Calculated properties

formula	symmetry	case	theory	result	lab value
NpOs2Si2	I4/mmm, #139	-	MACE-MPA-0 (machine-learned potential)	elastic constant C44 61.11 GPa; Poisson's ratio (Hill average) 0.315; longitudinal speed of sound in a polycrystal 4.436 km/s; transverse speed of sound in a polycrystal 2.304 km/s; elastic Debye temperature 298.6 K	-
FeCo2Pd	P4/mmm, #123	-	EAM (force field)	elastic constant C44 87.32 GPa; Poisson's ratio (Hill average) 0.353; longitudinal speed of sound in a polycrystal 5.031 km/s; transverse speed of sound in a polycrystal 2.399 km/s; elastic Debye temperature 347.4 K	-
TmZnIn	P63/mmc, #194	-	MACE-MPA-0 (machine-learned potential)	elastic constant C44 44.66 GPa; Poisson's ratio (Hill average) 0.204; longitudinal speed of sound in a polycrystal 3.558 km/s; transverse speed of sound in a polycrystal 2.168 km/s; elastic Debye temperature 254.6 K	-
Ni2CuSn4	R-3m, #166	-	PET-OMat-S (machine-learned potential)	elastic constant C44 44.04 GPa; Poisson's ratio (Hill average) 0.307; longitudinal speed of sound in a polycrystal 4.116 km/s; transverse speed of sound in a polycrystal 2.171 km/s; elastic Debye temperature 269.8 K	-
CdS	P42/mnm, #136	-	Stillinger-Weber (force field)	elastic constant C44 32.01 GPa; Poisson's ratio (Hill average) 0.283	CdS (hexagonal, P63mc): Poisson's ratio = 0.38 (polycrystal, 293 K)
Mg3La3Pt2Pd	P-62m	-	PET-OMat-S (machine-learned potential)	elastic constant C44 29.58 GPa; Poisson's ratio (Hill average) 0.348; longitudinal speed of sound in a polycrystal 3.511 km/s; transverse speed of sound in a polycrystal 1.693 km/s; elastic Debye temperature 196.7 K	-
NaMg5	P6/mmm, #191	-	SevenNet-l3i5 (machine-learned potential)	elastic constant C44 13.22 GPa; Poisson's ratio (Hill average) 0.289; longitudinal speed of sound in a polycrystal 5.362 km/s; transverse speed of sound in a polycrystal 2.923 km/s; elastic Debye temperature 322.3 K	-
MgTiF6	P-31c	-	PET-MAD-S 1.6 (machine-learned potential)	elastic constant C44 52.52 GPa; Poisson's ratio (Hill average) 0.100; longitudinal speed of sound in a polycrystal 5.167 km/s; transverse speed of sound in a polycrystal 3.445 km/s; elastic Debye temperature 488.1 K	-
Na2ZnSiSe4	I-4	at 2 GPa	r2SCAN	elastic constant C44 19.41 GPa	-
MnCo4In5	P4/mmm	-	PET-OMat-S (machine-learned potential)	elastic constant C44 65.27 GPa; Poisson's ratio (Hill average) 0.317; longitudinal speed of sound in a polycrystal 4.131 km/s; transverse speed of sound in a polycrystal 2.140 km/s; elastic Debye temperature 284.7 K	-
Zn2Mg3S4Se	R3m, #160	-	SevenNet-0 (machine-learned potential)	elastic constant C44 20.15 GPa; Poisson's ratio (Hill average) 0.318; longitudinal speed of sound in a polycrystal 5.393 km/s; transverse speed of sound in a polycrystal 2.787 km/s; elastic Debye temperature 328.5 K	-
Mn2Co2Pd2GaAl	P-4m2, #115	-	PET-OMat-S (machine-learned potential)	elastic constant C44 101.1 GPa; Poisson's ratio (Hill average) 0.324; longitudinal speed of sound in a polycrystal 5.257 km/s; transverse speed of sound in a polycrystal 2.681 km/s; elastic Debye temperature 377.4 K	-